| crystal | space group | case | functional | refractive index n at 265 nm (below the direct band gap) | birefringence at 265 nm (if below the direct band gap) |
|---|---|---|---|---|---|
| G-La2Si2O7 | #14 | gap: HSE06, wavelength: 265, thickness: 500 | r2SCAN with independent particles and HSE06's gap, at 265 nm | 1.85 | 0.005 |